Computed values

model Ru native oxide: disordered RuO2 overlayer on Ru(0001), 3.8 OH per nm², tetrakis(dimethylamido)hafnium adsorbed on a full inhibitor layer of bis(dimethylamino)dimethylsilane (bound by SiMe2(NMe2)2 + H* → SiC4H12N* + C2H7N; 1.9 per nm²), less one molecule per cell,, 1.57 nm² supercell; r2SCAN+rVV10 (remark: not checked against measurements; one patch of a glass that a learned potential made); molecular adsorption energy, E(surface + molecule) − E(surface) − E(molecule) -2.01 eV
clean (0001) surface of cobalt, H2 adsorbed on a full inhibitor layer of acetic acid (bound by AcOH → C2H3O2* + ½ H2; 6.8 per nm²), 1.47 nm² supercell; optB88-vdW//r2SCAN+rVV10 (remark: r2SCAN+rVV10 missed its lab check on layers' densities and losses; includes a rearrangement of the surface); molecular adsorption energy, E(surface + molecule) − E(surface) − E(molecule) 0.14 eV
β-Si3N4(0001) covered with Cl (6.0 nm⁻²) and NH (6.0 nm⁻²), tetrakis(dimethylamido)hafnium adsorbed, 1.50 nm² supercell; HSE06-D3(BJ)//r2SCAN+rVV10 (remark: not checked against measurements); molecular adsorption energy, E(surface + molecule) − E(surface) − E(molecule) -0.69 eV
bare TiN(100) surface, Mo(CO)6 adsorbed on a full inhibitor layer of isopropanol (bound by iPrOH → C3H7O* + ½ H2; 5.0 per nm²), 1.78 nm² supercell; r2SCAN+rVV10 (remark: not checked against measurements; its electronic state is in doubt); molecular adsorption energy, E(surface + molecule) − E(surface) − E(molecule) -0.38 eV
clean (110) surface of copper, bis(ethylcyclopentadienyl)ruthenium adsorbed, 1.08 nm² supercell; RPBE//r2SCAN+rVV10 (remark: not checked against measurements; crowded by its periodic images); molecular adsorption energy, E(surface + molecule) − E(surface) − E(molecule) 0.54 eV
amorphous SiO2 with 4.1 OH per 100 Å² of surface, MoCl5 adsorbed on a full inhibitor layer of (dimethylamino)dimethyl(octyl)silane (bound by SiMe2(nOct)(NMe2) + H* → SiC10H23* + C2H7N; 2.8 per nm²), 1.45 nm² supercell; rev-vdW-DF2//r2SCAN+rVV10 (remark: not checked against measurements; one patch of a glass that a learned potential made; the slab has a lower form); molecular adsorption energy, E(surface + molecule) − E(surface) − E(molecule) -0.80 eV
amorphous HfO2 with 6.7 OH per nm², tris(methylcyclopentadienyl)yttrium adsorbed on a full inhibitor layer of aniline (bound by aniline + OH* → C6H6N* + H2O; 4.2 per nm²), 1.19 nm² cell; r2SCAN+rVV10 (remark: not checked against measurements; one patch of a glass that a learned potential made); molecular adsorption energy, E(surface + molecule) − E(surface) − E(molecule) -0.87 eV
clean (110) surface of molybdenum, MoO2Cl2 adsorbed on a full inhibitor layer of hexanethiol (bound by HexSH → C6H13S* + ½ H2; 5.9 per nm²), less one molecule per cell,, 1.54 nm² supercell; optB88-vdW//r2SCAN+rVV10 (remark: not checked against measurements; it binds more strongly between the inhibitors; the adsorbed precursor is ionized, so this holds only at about one per cell; the reference layer relaxed to a lower form); molecular adsorption energy, E(surface + molecule) − E(surface) − E(molecule) -0.89 eV
4H-SiC(0001) with 1 ML of H (one atop each surface Si), MoF6 adsorbed, 0.98 nm² supercell; rev-vdW-DF2//r2SCAN+rVV10 (remark: not checked against measurements; an electron probably moves on adsorption; on the hexagonally stacked one of this polytype's two terraces); molecular adsorption energy, E(surface + molecule) − E(surface) − E(molecule) -0.20 eV
amorphous TiO2 at 4.1 OH·nm⁻² bearing the O-MoO2(acac)* species left when MoO2(acac)2 reacts with O-H* and gives off Hacac, H2 adsorbed, 1.46 nm² supercell; optB88-vdW//r2SCAN+rVV10 (remark: not checked against measurements; one patch of a glass that a learned potential made; the precursor's own reaction is doubtful); molecular adsorption energy, E(surface + molecule) − E(surface) − E(molecule) -0.13 eV
W(110) with a (2×1) array of threefold-coordinated O adatoms at a coverage of 0.5 ML, MoO2Cl2 adsorbed on a full inhibitor layer of (dimethylamino)trimethylsilane (bound by SiMe3(NMe2) → SiC3H9* + C2H6N*; 1.2 per nm²), 1.70 nm² supercell; r2SCAN+rVV10 (remark: not checked against measurements); molecular adsorption energy, E(surface + molecule) − E(surface) − E(molecule) -2.30 eV
silicon (100)-(2×1) surface in which every dimer carries one OH group and one hydrogen atom (OH always on the same side of the row), RuO4 adsorbed, 1.18 nm² supercell; optB88-vdW//r2SCAN+rVV10 (remark: not checked against measurements; a lower, reacted state exists; an electron probably moves on adsorption); molecular adsorption energy, E(surface + molecule) − E(surface) − E(molecule) -0.81 eV
bare Ru(10-10), bis(ethylcyclopentadienyl)ruthenium adsorbed, 0.92 nm² cell; r2SCAN+rVV10 (remark: crowded by its periodic images; its electronic state is in doubt; r2SCAN+rVV10's magnetism here may be an artefact; the adsorbed molecule has a nearly broken bond); molecular adsorption energy, E(surface + molecule) − E(surface) − E(molecule) -3.80 eV
amorphous MoO3 with an OH density of 4.1 nm⁻², as a model of native Mo oxide, MoCl5 adsorbed on a full inhibitor layer of (dimethylamino)trimethylsilane (bound by SiMe3(NMe2) + H* → SiC3H9* + C2H7N; 2.7 per nm²), 1.46 nm² supercell; optB88-vdW//r2SCAN+rVV10 (remark: not checked against measurements; a surface atom is drawn up, over an unknown barrier; one patch of a glass that a learned potential made); molecular adsorption energy, E(surface + molecule) − E(surface) − E(molecule) -0.86 eV
amorphous WO3 with 4.1 OH per nm² (a model of tungsten's native oxide), carrying the product of O-H* + Ru(cymene)(chd) → O-Ru(chd)(cymene·H)*, H2 adsorbed, 1.46 nm² supercell; HSE06-D3(BJ)//r2SCAN+rVV10 (remark: not checked against measurements; one patch of a glass that a learned potential made); molecular adsorption energy, E(surface + molecule) − E(surface) − E(molecule) -0.09 eV
amorphous Al2O3 with 7.2 OH per nm², Mo(CO)6 adsorbed on a full inhibitor layer of octylphosphonic acid (bound by OctPO3H2 → OctPO3H2*; 4.5 per nm²), less one molecule per cell,, 1.11 nm² cell; HSE06-D3(BJ)//r2SCAN+rVV10 (remark: not checked against measurements; one patch of a glass that a learned potential made; the reference layer relaxed to a lower form; the slab has a lower form); molecular adsorption energy, E(surface + molecule) − E(surface) − E(molecule) -0.62 eV